Formula, Case, Theory, Remark, Result
MoI3_ads → MoI2_ads + I_ads on silicon-terminated Mo5Si3(110), -, r²SCAN+rVV10//rev-vdW-DF2, "the same calculation in rev-vdW-DF2 missed its lab check; close to its periodic image, so may depend on the cell's size; the barrier may be too low, as DFT didn't follow the whole path", barrier height from the adsorbed reactant to the transition state 0.30 eV
the reaction CH3CH* → CH3* + CH* on Al/Cu-terminated η2-CuAl(001) (axes b < c < a), -, RPBE//rev-vdW-DF2, -, barrier height from the adsorbed reactant to the transition state 2.16 eV
the reaction Al(Me-amd)(C2H5)2* → Al(Me-amd)(C2H5)* + C2H5* on Al/Ru-terminated RuAl(110), "Me-amd: N,N'-dimethylacetamidinate", RPBE//rev-vdW-DF2, "the reactant is unbound in this method, so this means little", barrier height from the adsorbed reactant to the transition state 0.41 eV
reaction HCHO* → HCO* + H* on Ru(0001) precovered with 0.6 p-cymene per nm², "1.59 nm² cell, cymene: p-cymene", rev-vdW-DF2, this method missed its lab check on clean surfaces' barriers, barrier height from the adsorbed reactant to the transition state 0.13 eV
the reaction cyclo[CCCCHCH]* → CCHCHCC* on Si/Ti-terminated Ti5Si3(0001), -, r²SCAN+rVV10//rev-vdW-DF2, "the same calculation in rev-vdW-DF2 missed its lab check; run without spin, with rev-vdW-DF2's change with spin added; the program warned about an electronic state", barrier height from the adsorbed reactant to the transition state 1.45 eV
surface reaction CH2NH* → CH2* + NH* over Al-terminated D0_23-ZrAl3(110), -, optB88-vdW//rev-vdW-DF2, the same calculation in rev-vdW-DF2 missed its lab check, barrier height from the adsorbed reactant to the transition state 1.01 eV; transition-state energy relative to the gas-phase reactant -0.82 eV
CH2CH(CH2)O(ads) → CH2CH(CH)O(ads) + H(ads) on the Pt(111) surface, -, r²SCAN+rVV10//rev-vdW-DF2, the same calculation in rev-vdW-DF2 missed its lab check, barrier height from the adsorbed reactant to the transition state 1.00 eV
the reaction CCHCC* → CCHC* + C* on Si-terminated HfSi(210) (axes b < c < a), -, RPBE//rev-vdW-DF2, -, barrier height from the adsorbed reactant to the transition state 1.30 eV